HSE06 predicts that a nearest-neighbor Y_{Hf}–Mg_{Hf} pair in m-hafnium oxide has an Eb (energy released on pairing) for Mg_{Hf}[0] + Y_{Hf}[1−] → (Mg_{Hf}–Y_{Hf})[1−] of 0.26 eV and an Eb (energy released on pairing) for Mg_{Hf}[2−] + Y_{Hf}[1−] → (Mg_{Hf}–Y_{Hf})[3−] of -0.31 eV.